First-principles data

Compound & Space group & Functional & Heat of formation [eV atom⁻¹] & observed \\
\hline
InTe & C2/m, no. 12 & r2SCAN+rVV10 & -0.4 & InTe (I4/mcm): formation enthalpy -17.2 kcal/mol, or -0.373 eV/atom (298 K) \\
LiCoNbS$_4$ & P3m1, no. 156 & DFT-r2SCAN & -1.0 & - \\
AgTcO$_3$ & Pm-3m, no. 221 & DFT-r2SCAN & -1.1 & - \\
V$_2$Ni$_2$Al & I4/mmm, no. 139 & DFT-PBE & -0.3 & - \\
2H delafossite CuCoO$_2$ & - & DFT-r2SCAN & -1.1 & - \\
CaCo$_2$Ge$_2$ & I4/mmm, no. 139 & DFT-PBE & -0.5 & - \\
LiLaOTe & P4/nmm & DFT-r2SCAN & -2.5 & - \\
Hf4Zr4N & P3m1 & DFT-r2SCAN & -0.5 & - \\